DFT results

At the DFT-PBEsol level, wolframite-type VInO4 (P2/c) (under biaxial strain of +1.5% in the (100) plane) shows a static dielectric constant ε_0 of 32.4.
At the DFT-r2SCAN level, GaNiRuMn (I-4m2) shows a magnetization M of 1.03 Bohr magnetons per atom.
At the DFT-PBEsol level, CuAgLaY (F-43m) shows a ΔE_f of -0.18 eV per atom.
At the r²SCAN+D3(BJ) level, CdZn3Te4 (P-4m2) (+1.6% biaxial strain in the (001) plane) shows a one-third of the trace of the high-frequency dielectric tensor of 7.836 and a long-wavelength index of refraction (isotropic average) of 2.799.
According to DFT-PBEsol, AgBa2LiP2 (P-6m2) has an elastic stiffness coefficient c13 of 29.43 GPa, an elastic stiffness coefficient c33 of 75.01 GPa, an elastic stiffness coefficient c44 of 32.78 GPa, a Poisson's ratio (Hill) of 0.227, a polycrystalline P-wave velocity of 4.385 km/s and an aggregate shear-wave velocity V_S of 2.605 km/s.
At the DFT-r2SCAN level, TaAgCl6 (R-3) (under biaxial strain of +0.75% in the (0001) plane) shows a wavenumber of the lowest-lying optical phonon at the Brillouin zone centre (negative if imaginary) of 45.81 cm-1.
According to r²SCAN+D3(BJ), Ti2AlN (P63/mmc) has a density of states N(E) averaged over approximately E_F ± 0.2 eV of 0.445 states/eV per atom.
At the r²SCAN+D3(BJ)-ATM level, RhSrKH6 (F-43m) shows a CBM effective mass of 0.59 m_0.
At the BEEF-vdW level, ZrMnCu2Te4 (Fmm2) shows a ΔE_f of -0.29 eV per atom.
According to MACE-MPA-0 (machine-learned potential), InAg2Ni (I4/mmm) (remark: without LO-TO splitting) has a highest phonon wavenumber at q = 0 (without LO–TO splitting) of 161 cm-1.
According to DFT-r2SCAN, Au2KRbSeS (Amm2) has a CBM effective mass of 0.41 m_0.
At the PET-MAD-S 1.6 (machine-learned potential) level, Ga3Ru2Sr (P6/mmm) (remark: without LO-TO splitting) shows a highest phonon wavenumber at q = 0 (without LO–TO splitting) of 251 cm-1.
According to r²SCAN+D3(BJ)-ATM, Ti2La2O7 (C2/m) (remark: without LO-TO splitting) has a highest phonon wavenumber at q = 0 (without LO–TO splitting) of 849 cm-1.
According to DFT-HSE06, TaSi3CGe3 (Pmm2) has a wavenumber of the lowest-lying optical phonon at the Brillouin zone centre (negative if imaginary) of 79.91 cm-1.
According to MEAM (force field), Al2NiCo5 (I4/mmm) has an isotropic shear modulus μ (Hill approximation) of 109.5 GPa, a VRH-averaged elastic modulus E of 278.5 GPa, a highest Γ-point phonon frequency of the simulation cell of 345.8 cm-1, a Poisson's ratio (Hill) of 0.272, a polycrystalline P-wave velocity of 6.983 km/s and an aggregate shear-wave velocity V_S of 3.909 km/s.
According to EAM (force field), Al2CuNiCo (P3m1) ([0001], [1-100] shear strain component = +3%) has an energy relative to the unstrained structure of 0.922 meV/atom and a shear stress σ_s of 0.668 GPa.
According to DFT-HSE06, In2Ni3PdZr2 (P-4m2) (remark: doubtful: it includes the strain energy of another functional's geometry) has a ΔE_f of -0.56 eV per atom.
At the DFT-HSE06 level, IrScSi3 (I4mm) shows a wavenumber of the lowest-lying optical phonon at the Brillouin zone centre (negative if imaginary) of 93.96 cm-1.
At the DFT-HSE06 level, PbRh4La4Si3 (I4mm) shows a calculated E_g of 0.00 eV.
At the r²SCANh level, K2HSCl (P2_1/m) (at the lattice parameters of K2HSBr) shows a calculated smallest valence-to-conduction band gap at the same k-point of 4.574 eV.
At the DFT-PBEsol level, Cd2SnTe3 (Pmn2_1) shows a CBM effective mass of 0.37 m_0.
According to rVV10, Pb2ZnMgBr8 (C2/m) has a cell volume per atom of 30.9 Å^3/atom.
At the SCAN level, Ti2PtPdCu2Al2 (P-4m2) shows a ΔE_f of -0.81 eV per atom.
According to MACE-MPA-0 (machine-learned potential), Zn3Ca2Se5 (R3m) has a ΔE_f of -1.08 eV per atom.